Hg3PbS4 in Pm-3m
functional: SCAN
remark: doubtful: it includes the strain energy of another functional's geometry
enthalpy of mixing ΔH_mix from the Fm-3m end members PbS and HgS: 14.29 meV atom⁻¹

PbHgS2 in P4/mmm, #123
functional: PET-OMat-S (machine-learned potential)
enthalpy of mixing ΔH_mix from the Fm-3m end members PbS and HgS: 37.51 meV atom⁻¹